Compound  System  Theory  Remark  E_mix (reference: BP and AlP sheets of the same type) [meV/atom]
Al₃BP₄  two-dimensional crystal  DFT-PBEsol  doubtful: the cell and its end members may not have kept one structure  133.4
AlBP₂  two-dimensional crystal  revPBE+D3(BJ)  doubtful: the cell and its end members may not have kept one structure  203.8